{"compound": "Sb dissolved interstitially in a-Si:H with 10% H", "system": "defect charge +1, ensemble average over cells", "method": "DD-PBE0 on r2SCAN geometries", "remark": "not checked against measurements; a learned potential made the glass; an electronic state is unsure; a saddle is unconfirmed; a lower path may be missing; the glass settles at the lowest site, which raises the barrier", "migration energy barrier to a distance of 10 Å, referenced to the lowest site [eV]": 2.97}
{"compound": "additional silver atom in an a-C:H matrix with 36 atomic percent hydrogen", "system": "defect charge +1, ensemble average over cells", "method": "PBEsol on r2SCAN geometries", "remark": "not checked against measurements; the glass is a bond-switching model", "migration energy barrier to a distance of 10 Å, referenced to the lowest site [eV]": 1.51}
{"compound": "single Mo impurity atom in glassy SiOₓ with x = 1.75", "system": "defect charge +1, ensemble average over cells", "method": "r²SCAN", "remark": "not checked against measurements; the glass is a bond-switching model", "migration energy barrier to a distance of 10 Å, referenced to the lowest site [eV]": 1.15}
{"compound": "interstitial Ca in a-SiCN:H with 21 at.% H", "system": "defect charge 0, ensemble average over cells", "method": "HSE06 on r2SCAN geometries", "remark": "not checked against measurements; the glass is a bond-switching model; the guest binds to a flaw of the glass in some cells; may be too low, as a lower state was found", "migration energy barrier to a distance of 10 Å, referenced to the lowest site [eV]": 3.21}
{"compound": "interstitial W in a-SiCN:H with 39 at.% H", "system": "defect charge 0, ensemble average over cells", "method": "HSE06 on r2SCAN geometries", "remark": "not checked against measurements; the glass is a bond-switching model; charge or spin leaves the guest in some cells; an electronic state is unsure; a saddle is unconfirmed; a lower path may be missing", "migration energy barrier to a distance of 10 Å, referenced to the lowest site [eV]": 6.78}
{"compound": "Ir atom inserted into amorphous Ta2O5", "system": "defect charge +3, ensemble average over cells", "method": "PBEsol on r2SCAN geometries", "remark": "not checked against measurements; a learned potential made the glass; may be too low, as a lower state was found", "migration energy barrier to a distance of 10 Å, referenced to the lowest site [eV]": 2.63}
{"compound": "Ni atom inserted into amorphous Al3O3N", "system": "defect charge +1, ensemble average over cells", "method": "PBEsol on r2SCAN geometries", "remark": "not checked against measurements; a learned potential made the glass; a lower path may be missing; the glass settles at the lowest site, which raises the barrier", "migration energy barrier to a distance of 10 Å, referenced to the lowest site [eV]": 1.90}
{"compound": "an extra Y atom in hydrogenated amorphous carbon (a-C:H) with 36% H", "system": "charge +1, mean over cells", "method": "r2SCAN+rVV10 on r2SCAN geometries", "remark": "not checked against measurements; the glass is a bond-switching model; may be too low, as a lower state was found; a lower path may be missing; an electronic state is unsure", "migration energy barrier to a distance of 10 Å, referenced to the lowest site [eV]": 2.67}
{"compound": "Mn atom inserted into amorphous HfSiO4", "system": "defect charge +2, ensemble average over cells", "method": "r²SCAN", "remark": "not checked against measurements; a learned potential made the glass", "migration energy barrier to a distance of 10 Å, referenced to the lowest site [eV]": 1.73}
{"compound": "an extra Rh atom in borosilicate glass with four B to 15 Si", "system": "charge 0, mean over cells", "method": "r²SCAN", "remark": "not checked against measurements; the glass is a bond-switching model", "migration energy barrier to a distance of 10 Å, referenced to the lowest site [eV]": 1.06}
{"compound": "Ti atom inserted into amorphous HfO2", "system": "defect charge +4, ensemble average over cells", "method": "r2SCAN+rVV10 on r2SCAN geometries", "remark": "not checked against measurements; a learned potential made the glass; a saddle is unconfirmed; a lower path may be missing; may be too low, as a lower state was found", "migration energy barrier to a distance of 10 Å, referenced to the lowest site [eV]": 3.86}
{"compound": "an extra Ag atom in silicon-rich hydrogenated amorphous silicon nitride (SiN:H) with 13% H", "system": "charge 0, mean over cells", "method": "HSE06 on r2SCAN geometries", "remark": "not checked against measurements; the glass is a bond-switching model; the guest binds to a flaw of the glass in some cells; a lower path may be missing", "migration energy barrier to a distance of 10 Å, referenced to the lowest site [eV]": 1.64}